Simulation summary

1. fcc iridium (111) with a clean, smooth surface, (1×1) surface cell: r²SCAN change in the topmost interlayer distance, relative to its unrelaxed value -2.2 %
2. D019 Al3Y(0001) with a flat, clean surface, surface cell area 137 Å²: r²SCAN change in the topmost interlayer distance, relative to its unrelaxed value -0.4 %
3. Cu-terminated θ-CuAl2(100) with a flat, clean surface, primitive surface cell: r²SCAN change in the topmost interlayer distance, relative to its unrelaxed value -27.1 %
4. Al/Ni-terminated D513 Ni2Al3(10-10) with a flat, clean surface, cut with its top layer 1.16 Å above the next (Al/Ni) layer, primitive surface cell: r²SCAN change in the topmost interlayer distance, relative to its unrelaxed value -18.4 %
5. FeB-type HfSi(010) with a flat, clean surface, primitive surface cell: r²SCAN change in the topmost interlayer distance, relative to its unrelaxed value -3.4 %
6. Si-terminated A15 Mo3Si(111) with a flat, clean surface, primitive surface cell: r²SCAN change in the topmost interlayer distance, relative to its unrelaxed value -10.1 %
7. Os2Al3-type Ru2Al3(101), Al termination, smooth bare surface, termination whose next layer down is (Ru) at a depth of 0.60 Å, minimal surface unit cell: r²SCAN change in the topmost interlayer distance, relative to its unrelaxed value 0.9 %
8. Si-terminated FeB-type TiSi(100) with a flat, clean surface, cut with its top layer 0.57 Å above the next (Si) layer, primitive surface cell: r²SCAN change in the topmost interlayer distance, relative to its unrelaxed value -33.6 %
9. bare, smooth C40-NbSi2 (10-11) facet ending in a silicon layer, termination whose next layer down is (Si) at a depth of 0.67 Å, minimal surface unit cell: r²SCAN change in the topmost interlayer distance, relative to its unrelaxed value 12.4 %
10. I4/mmm Pt2Si(112) with a flat, clean surface, 137 Å² surface cell: r²SCAN change in the topmost interlayer distance, relative to its unrelaxed value -2.9 %
11. hcp Ru(10-12) with a flat, clean surface, cut with its top layer 0.53 Å above the next, primitive surface cell: r²SCAN change in the topmost interlayer distance, relative to its unrelaxed value 1.2 %
12. CrB-type CaSi(110), Si termination, smooth bare surface, termination whose next layer down is (Si) at a depth of 0.57 Å, minimal surface unit cell: r²SCAN change in the topmost interlayer distance, relative to its unrelaxed value -0.7 %